1. Cd2TeSe [P-4m2]: HSE06+D3 theoretical band gap Eg 1.42 eV
2. Ba4MgAg3 [Pmm2]: r2SCAN meta-GGA ρ 4.84 g/cm3, signed distance to the hull of all other phases (positive above) 28 meV atom⁻¹, cohesive energy Ec 2.50 eV/atom, N(EF) 0.75 per eV per atom
3. Hg3ZnTe4 [P-43m]: HSE06+D3 theoretical band gap Eg 0.61 eV
4. Li4Zr3O8 [P2/c]: r2SCAN+rVV10 theoretical band gap Eg 4.35 eV
5. Sr3Al2As4 [C2/c]: r2SCAN meta-GGA ρ 4.22 g/cm3, signed distance to the hull of all other phases (positive above) -39 meV atom⁻¹, cohesive energy Ec 3.84 eV/atom; vs observed: density = 4.259 g/cm³ (monoclinic, 200 K, from X-ray cell)
6. MgCu4Sn [F-43m], (100) surface: r2SCAN meta-GGA surface energy per unit area 1.36 J/m2
7. BiSnO2Br [I4mm]: r2SCAN+rVV10 bulk modulus K 44 GPa
8. Tb2Ir2In [C2/c], neutral vacancy on the Tb sublattice (V_Tb): r2SCAN meta-GGA (remark: 4f moments left out) change in total cell magnetization due to one vacancy 0.00 μ_B